Si(100)-(2×1)-H phase with all dimers doubly occupied as H–Si–Si–H, band of the bend of CH bonded to two C and Hf (mixed with the C-C stretch of CH bonded to two C and Hf; the highest in wavenumber of 6 such; 2 modes per cell) at the reacting site after the step Si-H* + HfCp(NMe2)3 → Si-Hf(C5H5)(NMe2)2* + HNMe2, simulation cell of 1.2 nm² by PBEsol (remark: not checked against measurements; the product may have lower forms; rough, from few k-points) -> integrated IR absorption intensity per cell, summed over both in-plane polarisations 10 km/mol
a-SiO₂ with 4.1 surface OH sites per nm², band of the bend of OH bonded to Si (mixed with the Si-O stretch of OH bonded to Si; motion of the slab's own bonds; the 2nd highest in wavenumber of 4 such; one mode per cell) at the reacting site before the step O-H* + SiMe3(NMe2) → O-SiMe2(NMe2)* + CH4, simulation cell of 1.5 nm² by PBEsol (remark: not checked against measurements; one small patch, and a learned potential made the glass) -> IR intensity per cell with the field normal to the surface 0.0 km/mol